Compound  Space group  Theory  Shear modulus [GPa]  Young's modulus [GPa]  observed
IrGeAs  Pmn2<sub>1</sub>  r2SCAN  112  275  -
Ca<sub>2</sub>Pd<sub>4</sub>As<sub>3</sub>  I-4m2  r2SCAN  25  69  -
Ni<sub>2</sub>InNbO<sub>6</sub>  R3  r2SCAN+U  73  194  -
CuFeO<sub>3</sub>  R-3  r2SCAN+U  91  239  -
Sr<sub>3</sub>SbBO<sub>3</sub>  P6<sub>3</sub>/mmc  r2SCAN+rVV10  40  98  -
Sc4NiBi2  I4/mcm  r2SCAN  37  91  -
BaBiSe3  P212121  r2SCAN  16  41  -
Y<sub>3</sub>ZrN<sub>4</sub>  R-3m  r2SCAN  141  340  -
MgNi2Sb  Fm-3m  PBEsol  46  123  -
Pb2ZrTiO6  R3  r2SCAN  31  84  PbZr0.5Ti0.5O3 (alloy): shear modulus 30 GPa (ceramic, sample possibly porous)
Ti<sub>2</sub>IrGa<sub>3</sub>  P6<sub>3</sub>/mmc  r2SCAN  90  227  -
AgCd<sub>3</sub>  P-6m2  r2SCAN  26  69  -
ScAu<sub>4</sub>In  F-43m  r2SCAN  34  93  -
Tb<sub>2</sub>OCl<sub>3</sub>  C2/m  r2SCAN+rVV10  26  65  -
trirutile Cr<sub>2</sub>MoO<sub>6</sub>  -  r2SCAN+U  109  282  -
Mg<sub>7</sub>Au<sub>2</sub>In  I4/mmm  r2SCAN+rVV10  29  74  -